Simulation summary

| crystal | space group | system | method | remark | surface energy [J/m²] | experiment |
|---|---|---|---|---|---|---|
| Ni2GeSi | P21 | (100) surface, 9.2 Å film | DFT (PBE) | doubtful: it includes the strain energy of another functional's geometry | 0.4 | - |
| scheelite-type CaSeO4 | - | (001)-oriented surface, 5.8 Å film | DFT (PBE) | - | 0.3 | - |
| ZnTe | F-43m, no. 216 | (110)-oriented surface, 8.6 Å film | SevenNet-l3i5 (machine-learned potential) | - | 0.2 | surface energy = 0.56 J/m² ((110) face, fracture energy, fracture experiments) |
| LiSbTe2 | P-3m1, no. 164 | (11-20)-oriented surface, 4.3 Å film | PET-MAD-S 1.6 (machine-learned potential) | - | 0.2 | - |
| orthorhombic Sr2Si | Pnma | (010) surface, 7.7 Å film | DFT (PBE) | - | 0.6 | - |
| α-cristobalite SiO2 | P4_12_12, no. 92 | (100)-oriented surface, 10.1 Å film | non-SCC DFTB (tight binding) | - | 1.1 | SiO2 (amorphous): mean surface energy = 0.26 J/m² (296 K, total surface energy, anhydrous, heat of solution) |
| HgInAlO4 | R3m | (11-20) surface, 6.7 Å film | PBEsol+D3(BJ) | doubtful: it includes the strain energy of another functional's geometry | 1.4 | - |
| Pb2SnS2Se | Cm, no. 8 | (010)-oriented surface, 6.4 Å film | SevenNet-0 (machine-learned potential) | - | 0.3 | - |
| cubic TiS2 | - | (001)-oriented surface, 7.4 Å film | PET-MAD-S 1.6 (machine-learned potential) | - | 0.5 | - |
| cotunnite-type CaH2 | Pnma | (100) surface, 14.8 Å film | PET-OMat-S+D3(BJ) (machine-learned potential) | - | 0.8 | - |
| GeNiSi | F-43m, no. 216 | (110)-oriented surface, 7.9 Å film | DFT (PBE) | - | 0.9 | - |
| LuHf2Zr | P-6m2, no. 187 | (11-20)-oriented surface, 8.1 Å film | MACE-MPA-0 (machine-learned potential) | - | 1.4 | - |